Calculated properties

Within binary-encounter-Bethe (BEB) theory on G0W0 levels//ωB97X-D3(BJ), gaseous MoO(NH2)2 (name: diamidooxomolybdenum) (remark: not checked against measurements; a ground state's spin is unsure) is found to have a peak total electron-impact ionization cross section of 13.1 Å² and an electron energy at the peak of the ionization cross section of 76 eV. Within binary-encounter-Bethe (BEB) theory on G0W0 levels//ωB97X-D3(BJ), gaseous Mo(CO)4(SMe2) (name: tetracarbonyl(dimethyl sulfide)molybdenum) (remark: not checked against measurements) is found to have a peak total electron-impact ionization cross section of 29.1 Å² and an electron energy at the peak of the ionization cross section of 78 eV. gaseous B(PH3) (name: (phosphine)boron) was studied in binary-encounter-Bethe (BEB) theory on Hartree-Fock orbitals with an ωB97M-V threshold (remark: this method missed its lab check; a ground state's spin is unsure), where its peak total electron-impact ionization cross section equals 7.56 Å². Within binary-encounter-Bethe (BEB) theory on G0W0 levels//ωB97X-D3(BJ), gaseous FCO (name: fluoroformyl radical) (remark: this method missed its lab check) is found to have a peak total electron-impact ionization cross section of 4.08 Å². gaseous MgCp(SH) (name: (cyclopentadienyl)(sulfanyl)magnesium) was studied in binary-encounter-Bethe (BEB) theory on Hartree-Fock orbitals with an ωB97M-V threshold (remark: this method missed its lab check), where its peak total electron-impact ionization cross section equals 17.3 Å². Within binary-encounter-Bethe (BEB) theory on G0W0 levels//ωB97X-D3(BJ), gaseous Ru(cod) (name: (1,5-cyclooctadiene)ruthenium) (remark: not checked against measurements) is found to have a peak total electron-impact ionization cross section of 31.9 Å² and an electron energy at the peak of the ionization cross section of 68 eV. Within binary-encounter-Bethe (BEB) theory on G0W0 levels//ωB97X-D3(BJ), gaseous TaCl3(OEt) (name: trichloro(ethoxo)tantalum) (remark: not checked against measurements) is found to have a peak total electron-impact ionization cross section of 22.4 Å² and an electron energy at the peak of the ionization cross section of 72 eV. gaseous AlH (name: aluminium monohydride) was studied in binary-encounter-Bethe (BEB) theory on G0W0 levels//ωB97X-D3(BJ) (remark: this method missed its lab check), where its peak total electron-impact ionization cross section equals 4.94 Å². Within binary-encounter-Bethe (BEB) theory on G0W0 levels//ωB97X-D3(BJ), gaseous Mo(PF3)2 (name: bis(trifluorophosphine)molybdenum) (remark: not checked against measurements; a ground state's spin is unsure) is found to have a peak total electron-impact ionization cross section of 19.3 Å² and an electron energy at the peak of the ionization cross section of 91 eV. Within binary-encounter-Bethe (BEB) theory on G0W0 levels//ωB97X-D3(BJ), gaseous SiH2=NH (name: silanimine) (remark: this method missed its lab check) is found to have a peak total electron-impact ionization cross section of 6.70 Å². Within binary-encounter-Bethe (BEB) theory on G0W0 levels//ωB97X-D3(BJ), gaseous ZrCl2(OEt) (name: dichloro(ethoxo)zirconium) (remark: not checked against measurements) is found to have a peak total electron-impact ionization cross section of 19.1 Å² and an electron energy at the peak of the ionization cross section of 72 eV. Within binary-encounter-Bethe (BEB) theory on G0W0 levels//ωB97X-D3(BJ), gaseous CFClBrI (name: bromochlorofluoroiodomethane) (remark: this method missed its lab check) is found to have a peak total electron-impact ionization cross section of 15.1 Å². Within binary-encounter-Bethe (BEB) theory on G0W0 levels//ωB97X-D3(BJ), gaseous Sb(OH)2 (name: dihydroxoantimony) (remark: this method missed its lab check) is found to have a peak total electron-impact ionization cross section of 8.51 Å². Within binary-encounter-Bethe (BEB) theory on Hartree-Fock orbitals with an ωB97M-V threshold, gaseous ZnMe2(thf) (name: dimethyl(tetrahydrofuran)zinc) (remark: this method missed its lab check) is found to have a peak total electron-impact ionization cross section of 20.0 Å². Within binary-encounter-Bethe (BEB) theory on Hartree-Fock orbitals with an ωB97M-V threshold, gaseous As(SH)3 (name: tris(sulfanyl)arsine) (remark: this method missed its lab check) is found to have a peak total electron-impact ionization cross section of 15.6 Å². gaseous SF3Br (name: bromotrifluorosulfur) was studied in binary-encounter-Bethe (BEB) theory on Hartree-Fock orbitals with an ωB97M-V threshold (remark: this method missed its lab check), where its peak total electron-impact ionization cross section equals 8.67 Å². gaseous SiF3(NH3) (name: amminetrifluorosilicon) was studied in binary-encounter-Bethe (BEB) theory on G0W0 levels//ωB97X-D3(BJ) (remark: this method missed its lab check), where its peak total electron-impact ionization cross section equals 9.31 Å². gaseous SbMe2 (name: dimethylantimony) was studied in binary-encounter-Bethe (BEB) theory on G0W0 levels//ωB97X-D3(BJ) (remark: this method missed its lab check), where its peak total electron-impact ionization cross section equals 11.9 Å². gaseous Cu(NMe2)2 (name: bis(dimethylamido)copper) was studied in binary-encounter-Bethe (BEB) theory on G0W0 levels//ωB97X-D3(BJ) (remark: not checked against measurements), where its peak total electron-impact ionization cross section equals 21.6 Å² and its electron energy at the peak of the ionization cross section equals 79 eV. Within binary-encounter-Bethe (BEB) theory on G0W0 levels//ωB97X-D3(BJ), gaseous RuI2(CO)4 (name: tetracarbonyldiiodoruthenium) (remark: not checked against measurements) is found to have a peak total electron-impact ionization cross section of 27.9 Å² and an electron energy at the peak of the ionization cross section of 70 eV. Within binary-encounter-Bethe (BEB) theory on G0W0 levels//ωB97X-D3(BJ), gaseous AlMe(OMe) (name: methoxo(methyl)aluminium) (remark: this method missed its lab check) is found to have a peak total electron-impact ionization cross section of 11.5 Å². Within binary-encounter-Bethe (BEB) theory on Hartree-Fock orbitals with an ωB97M-V threshold, gaseous GeBr2 (name: dibromogermylene) (remark: this method missed its lab check) is found to have a peak total electron-impact ionization cross section of 11.5 Å². Within binary-encounter-Bethe (BEB) theory on G0W0 levels//ωB97X-D3(BJ), gaseous Fe(PF3) (name: (trifluorophosphine)iron) (remark: not checked against measurements; a ground state's spin is unsure) is found to have a peak total electron-impact ionization cross section of 10.8 Å² and an electron energy at the peak of the ionization cross section of 98 eV. gaseous ZnEt(nBu) (name: butyl(ethyl)zinc) was studied in binary-encounter-Bethe (BEB) theory on Hartree-Fock orbitals with an ωB97M-V threshold (remark: this method missed its lab check), where its peak total electron-impact ionization cross section equals 19.3 Å². gaseous GaCl3(AsH3) (name: (arsine)trichlorogallium) was studied in binary-encounter-Bethe (BEB) theory on G0W0 levels//ωB97X-D3(BJ) (remark: this method missed its lab check), where its peak total electron-impact ionization cross section equals 17.9 Å². Within binary-encounter-Bethe (BEB) theory on G0W0 levels//ωB97X-D3(BJ), gaseous Ni(PF3)4 (name: tetrakis(trifluorophosphine)nickel) (remark: not checked against measurements) is found to have a peak total electron-impact ionization cross section of 26.9 Å² and an electron energy at the peak of the ionization cross section of 115 eV. Within binary-encounter-Bethe (BEB) theory on G0W0 levels//ωB97X-D3(BJ), gaseous COS (name: carbonyl sulfide) (remark: this method missed its lab check) is found to have a peak total electron-impact ionization cross section of 6.21 Å². gaseous Si(iBu)Cl2 (name: dichloro(isobutyl)silicon) was studied in binary-encounter-Bethe (BEB) theory on G0W0 levels//ωB97X-D3(BJ) (remark: this method missed its lab check), where its peak total electron-impact ionization cross section equals 21.6 Å². gaseous GaOF (name: fluorooxogallium) was studied in binary-encounter-Bethe (BEB) theory on Hartree-Fock orbitals with an ωB97M-V threshold (remark: this method missed its lab check), where its peak total electron-impact ionization cross section equals 5.48 Å². Within binary-encounter-Bethe (BEB) theory on G0W0 levels//ωB97X-D3(BJ), gaseous PbF3 (name: lead trifluoride) (remark: this method missed its lab check; too low, as an outer core shell is left out) is found to have a peak total electron-impact ionization cross section of 7.15 Å². Within binary-encounter-Bethe (BEB) theory on G0W0 levels//ωB97X-D3(BJ), gaseous MgMeCl (name: chloro(methyl)magnesium) (remark: this method missed its lab check) is found to have a peak total electron-impact ionization cross section of 9.85 Å². gaseous InHMe2 (name: hydridodimethylindium) was studied in binary-encounter-Bethe (BEB) theory on G0W0 levels//ωB97X-D3(BJ) (remark: this method missed its lab check), where its peak total electron-impact ionization cross section equals 11.6 Å².